Nb-doped MoS2 (10^20.3 cm⁻³) grown at 700 °C with an anion share of 1 by VASP (PBEsol) => log10 of the holes per cm³ 20.30, acceptor level 0.0980 eV, log10 of the solubility per cm³ 20.63, supersaturation -0.178 eV
950 °C-grown ZnTe + 20% CdTe alloy (anion share 1, Li dopant at 10^18.9 atoms/cm³) by HSE (33% exact exchange) defect energies in mass action => log10 of the holes per cm³ 18.88, supersaturation -0.436 eV
MgTe, doped with 10^17.65 cm⁻³ Li, grown at 425 °C with anion share 1 by our DFT code (r2SCAN) => log10 of the holes per cm³ 15.72, log10 of the solubility per cm³ 19.58, supersaturation -0.170 eV
CuAlS2 (dopant: Li, doping density: 10^18.8/cm³, growth: 650 °C at anion share 1 and Cu share 0.75) by VASP (PBEsol) => log10 of the holes per cm³ 20.11, log10 of the compensating charge per cm³ 14.94, supersaturation -0.787 eV
Nb-doped WS2 (10^20.5 cm⁻³) grown at 1100 °C with an anion share of 0.8 by VASP (PBEsol) => log10 of the holes per cm³ 20.50, log10 of the solubility per cm³ 20.93, supersaturation -0.327 eV
Be-doped BAs (10^19.6 cm⁻³) grown at 900 °C with an anion share of 0.5 by VASP (PBEsol with hybrid band edges) => log10 of the holes per cm³ 19.60, acceptor level 0.0474 eV, log10 of the solubility per cm³ 19.22, supersaturation 0.182 eV
as-grown Si:Tl (Tl concentration 10^15.3 cm⁻³, growth at 900 °C) by VASP (PBEsol with hybrid band edges) => log10 of the holes per cm³ 15.27, acceptor level 0.143 eV, supersaturation 0.555 eV
(Na, Ge)-codoped SnSe (10^18.63 and 10^19.4 cm⁻³, respectively) grown at 300 °C and an anion share of 1 by VASP (PBEsol with hybrid band edges) => log10 of the holes per cm³ 18.64, acceptor level 0.00163 eV, supersaturation -0.124 eV
GaAs doped to 10^20.65 cm⁻³ with zinc, grown at 1000 °C in 10^−1.5 bar of hydrogen with the anion chemical potential a fraction 0.7 of the way from the anion-poor to the anion-rich limit, and subsequently annealed at 425 °C by our DFT code (r2SCAN) => log10 of the holes per cm³ 20.65, log10 of the compensating charge per cm³ 17.5, log10 of the solubility per cm³ 20.83, supersaturation -0.140 eV
GaSe grown in a hydrogen ambient (10^−2.5 bar, 900 °C, anion share 0.9) with Cd at a doping level of 10^17.4 cm⁻³ by our DFT code (r2SCAN) => log10 of the holes per cm³ 17.03, log10 of the compensating charge per cm³ 14.34, supersaturation -0.263 eV
GaAs doped to 10^19.5 cm⁻³ with zinc, grown at 500 °C in 10^−1 bar of hydrogen with the anion chemical potential a fraction 0.2 of the way from the anion-poor to the anion-rich limit, and subsequently annealed at 400 °C by our DFT code (r2SCAN) => log10 of the holes per cm³ 19.50, supersaturation -0.0391 eV
N-doped Cu2O (10^16.1 cm⁻³) grown at 860 °C with an anion share of 1 by our DFT code (r2SCAN) => log10 of the holes per cm³ 20.23, acceptor level 0.160 eV, log10 of the compensating charge per cm³ 15.97, log10 of the solubility per cm³ 16.64, supersaturation -0.122 eV
GaP doped to 10^17.1 cm⁻³ with zinc, grown at 1000 °C in 10^−2 bar of hydrogen with the anion chemical potential a fraction 0.55 of the way from the anion-poor to the anion-rich limit, and subsequently annealed at 500 °C by our DFT code (r2SCAN) => log10 of the holes per cm³ 17.07, log10 of the compensating charge per cm³ 12.03, log10 of the solubility per cm³ 20.37, supersaturation -1.47 eV
Al-doped 4H-SiC (10^18.7 cm⁻³) grown at 1500 °C with an anion share of 1 by HSE06 defect energies in mass action => log10 of the holes per cm³ 17.57, log10 of the compensating charge per cm³ 13.65, supersaturation -0.382 eV
800 °C-grown CdTe + 50% ZnTe alloy (anion share 0, P dopant at 10^17 atoms/cm³) by our DFT code (r2SCAN) => log10 of the holes per cm³ 17.14, supersaturation -1.18 eV
SnS, doped with 10^20.37 cm⁻³ Na, grown at 670 °C with anion share 1 by VASP (PBEsol with hybrid band edges) => log10 of the holes per cm³ 20.37, acceptor level 0.00140 eV, log10 of the compensating charge per cm³ 16.57, supersaturation -0.0755 eV